Crystal, Case, Functional, Remark, Result
amorphous SiO2 with 4.1 OH per nm², "band of the C-H stretch of CH bonded to two C (5 modes per cell) at the reacting site after the step O-H* + SiPh(OMe)3 → O-SiPh(OMe)2* + MeOH, 1.5 nm² cell", PBEsol, "one small patch, and a learned potential made the glass; the product may have lower forms", mean bond distance of the stretching bonds 1.096 Å
reactant complex of the gas-phase reaction Ru(C2H5)Cp(CO)2 + SiCl(OSiH3)3 → RuCpCl(CO)2 + Si(OSiH3)3(CH2CH3), singlet; second reactant: a molecular model of a chloride; surface modeled: silica, PBE0-D3(BJ)//ωB97X-D3(BJ), not checked against measurements, H − H(separated reactants) at 298 K -24.9 kJ mol⁻¹
bond cleavage in isolated Ru(CO)₄⁻ giving Ru(CO)₃⁻ + CO, -, ωB97M-V//ωB97X-D3(BJ), not checked against measurements, reaction energy for dissociation at 0 K 1.73 eV
C₂H₂ adsorbed on NiSi(111) exposing both Ni and Si atoms, -, r2SCAN+rVV10//rev-vdW-DF2, the same calculation in rev-vdW-DF2 missed its lab check on binding energies, "harmonic-oscillator adsorption free energy at 10 Pa, 200 °C -1.87 eV; harmonic-oscillator adsorption free energy at 10 Pa, 300 °C -1.60 eV; harmonic-oscillator adsorption free energy at 10 Pa, 400 °C -1.34 eV"
organosilicate glass (SiCOH) with one methyl group to each Si (modelled as Si22C22O33H66), "reaction Si-O + NH3 → Si-NH2 + H-O of one molecule with one Si-O bond, at one 1.63 Å bond picked for a low transition state, with the attacked Si bonded to 3 O and 1 C, and the leaving O to 2 Si at an angle of 140° to the bond", r2SCAN+rVV10, "the glass is a bond-switching model; rough, as the saddle's unstable mode wasn't resolved", zero-point energy correction to the transition-state energy relative to the free gas and the empty glass 0.11 eV
V substituting for Ru in amorphous Ru₅₀Ta₅₀, avg. over sites, r²SCAN, not checked against measurements; a learned potential made the glass; only 1 site gave a value; sites were chosen for an easy hop of the host's atom, binding energy to a neighboring Ru vacancy (positive = attractive) -0.29 eV; migration barrier into a neighboring Ru vacancy 0.93 eV
an adlayer of CN on Si/Ti-terminated Ti5Si3(0001), 1.44 nm² cell, rev-vdW-DF2, the surface itself rearranges; at best metastable in rev-vdW-DF2, work function at an adsorbate density of 6.9 nm⁻² 5.48 eV; mean Bader charge per adsorbate at 6.9 per nm² -1.87 e; work function at an adsorbate density of 8.3 nm⁻² 5.96 eV; mean Bader charge per adsorbate at 8.3 per nm² -1.66 e
gas-phase silylation SiH(N(CH3)2)3 + SiH4 → CH3N(CH3)Si(N(CH3)2)(SiH3)N(CH3)CH3 + H2, -, r2SCAN-D4//ωB97X-D3(BJ), not checked against measurements, ΔHr(T = 298 K) 13.8 kJ mol⁻¹
gas-phase ion-pair formation e⁻ + BMeF → BF⁺ + CH3⁻ + e⁻, -, r2SCAN-D4//ωB97X-D3(BJ), not checked against measurements, 0 K thermochemical limit for the reaction 13.18 eV
zinc oxide (ZnO), "point defect Va_{O}, spin-polarized, total moment 0 μB at charge state +2 and 1 μB at charge state +1", HSE06, "one charge is never the lowest (negative U); from an extrapolated curve; such barriers missed their lab check, and real ones can be far lower", classical electron capture barrier at charge +2 from the configuration coordinate diagram 0.04 eV; electron capture barrier from Marcus theory (initial charge state +2) 0.06 eV; hole capture barrier from Marcus theory (initial charge state +1) 0.13 eV
"freestanding HfO₂ membrane with (011) faces and 8 cation layers, derived from the monoclinic P21/c polymorph", "O → 2 Cl substitution, 1 per 37 Å² on each side", one-shot HSE06 on r2SCAN+rVV10 orbitals and geometries, this method missed its lab check; the k-mesh can miss a band edge, "IP (bulk VBM, average of both sides) 9.51 eV"
NiAl(110) slab with Al/Ni termination carrying adsorbed Al(acac)Cl₂, acac: acetylacetonate, rev-vdW-DF2, -, change in zero-point energy upon adsorption -0.02 eV; Bader charge on the adsorbate (net) -0.43 e; work function shift on adsorption at 1 adsorbate per 1.64 nm² -0.85 eV; top harmonic vibrational frequency of the adsorbed species 3124 1/cm